Computed values

Q: What does HSE06 give for the (010) face of Sr-Zn-Ga compound Sr3Zn3Ga (#2) (film 11.1 angstroms in thickness)?
A: The theoretical energy band gap is 0.0 eV.

Task: estimate the rMGGAC result for Zr3Pd4SbPAs2 (Fmm2) (remark: doubtful: the result may owe much to the strain of another method's geometry).
Answer: theoretical energy band gap 0.4 eV

Q: What does HSE12s give for a (101) film of Ti3RuZn2 (about 9 Å thick ({310} on the underlying cubic axes))?
A: The theoretical energy band gap is 0.0 eV.

Q: What does HSE06 give for the (010) face of Cs2TlAs (cesium thallium arsenide) (#38) (film 11.2 angstroms in thickness)?
A: The theoretical energy band gap is 0.6 eV.

Task: estimate the GGA-PBEsol result for the Mg-Mo-Rh compound MgMo2Rh3 (#123).
Answer: theoretical energy band gap 0.0 eV

Q: What does HSE06 give for the AsBiLa2(11-20) surface (#166) (film 8.9 angstroms in thickness)?
A: The theoretical energy band gap is 0.3 eV.

Task: estimate the r²SCAN result for the (100) face of Hf-Ru-Ir compound Hf4Ru3Ir (#139) (film 11.4 angstroms in thickness).
Answer: theoretical energy band gap 0.0 eV

Q: What does r²SCAN give for ordered In0.25Al0.75P0.5Sb0.5 (#160)?
A: The theoretical energy band gap is 0.9 eV.

Task: estimate the GAM result for ordered Ca3Sn0.5Si0.25Ge0.25O (#25).
Answer: theoretical energy band gap 0.0 eV

Q: What does MGGAC give for the (110) face of Ca-Y-Ag compound Ca2YAg (#99) (film 5.2 angstroms in thickness)?
A: The theoretical energy band gap is 0.0 eV.

Q: What does LDA give for SrLaO4 (strontium lanthanum oxide) (#12)?
A: The theoretical energy band gap is 0.0 eV.

Task: estimate the HISS+SOC result for a thin film exposing the (001) face of Nb-Pd compound Nb8Pd (approx. thickness: 14 Å, orientation: {110} (parent cubic basis), substitution: Zr for outermost Nb).
Answer: theoretical energy band gap 0.0 eV

Task: estimate the GGA-PBEsol result for Ge3Ni4SiZr3 (#44).
Answer: theoretical energy band gap 0.0 eV

Task: estimate the HSE06 result for MgCoB (P4/nmm).
Answer: theoretical energy band gap 0.0 eV

Task: estimate the HSE06 result for the ordered Cd0.25Hg0.5Zn0.25S(11-20) surface (#156) (film 8.1 angstroms in thickness).
Answer: theoretical energy band gap 2.2 eV

Q: What does HSE06 give for a (100) film of TiIrAl2 (about 8 Å thick, with Pt for the outermost Al)?
A: The theoretical energy band gap is 0.0 eV.

Q: What does GW (G0W0@PBEsol) give for a nanosheet of CdI2-type CaI2 (2L)?
A: The theoretical energy band gap is 6.6 eV.
When bulk CaI2 (P-3m1) is measured, the band gap is 6.0 eV.

Task: estimate the GGA-PBEsol result for the (110) face of Mg-Sc-Zr compound MgScZr2 (#99) (film 4.5 angstroms in thickness).
Answer: theoretical energy band gap 0.0 eV

Q: What does HSE06 give for Mg3WO6 (magnesium tungsten oxide) (#14)?
A: The theoretical energy band gap is 4.7 eV.

Task: estimate the HSE06 result for the (010) surface of CaYCuTe3 (P21/m) (4.2 Å film).
Answer: theoretical energy band gap 2.3 eV

Q: What does r²SCAN give for the Pd-Hg compound Pd4Hg3 (#71)?
A: The theoretical energy band gap is 0.0 eV.

Task: estimate the r²SCAN result for the (101) face of VMoTaO6 (vanadium molybdenum tantalum oxide) (#113) (film 8.3 angstroms in thickness).
Answer: theoretical energy band gap 0.3 eV

Task: estimate the HSEsol result for Mg4Ag3Sn (R-3m).
Answer: theoretical energy band gap 0.0 eV

Task: estimate the HSE06+D3(BJ) result for a sheet of HfTiVSe6 (Cm) (1 layer).
Answer: theoretical energy band gap 0.0 eV

Task: estimate the B1WC result for CuHg2AlSe4 (copper mercury aluminum selenide) (#31).
Answer: theoretical energy band gap 0.8 eV

Q: What does r²SCAN give for the (110) face of Hf-Pd-Cu-In compound HfPdCuIn (#216) (film 13.6 angstroms in thickness)?
A: The theoretical energy band gap is 0.0 eV.

Q: What does HSE12s give for the (11-20) face of Ba-Zn-Al compound BaZn2Al (#166) (film 4.4 angstroms in thickness)?
A: The theoretical energy band gap is 0.0 eV.

Task: estimate the HSE06 result for the (100) surface of MgRh2Ni (I-4m2) (5.6 Å film).
Answer: theoretical energy band gap 0.0 eV

Task: estimate the SG4 result for Ca2LaYGa4Si4 (C2/m).
Answer: theoretical energy band gap 0.0 eV

Task: estimate the r2SCANh result for As4BeSi2Zn (#5).
Answer: theoretical energy band gap 1.8 eV

Q: What does HSEsol give for a (110) film of Ti2MoAl (about 14 Å thick, with Nb for the outermost Ti)?
A: The theoretical energy band gap is 0.0 eV.

Q: What does HSE06 give for the perovskite F3FeNa(100) surface (film 8.5 angstroms in thickness)?
A: The theoretical energy band gap is 3.2 eV.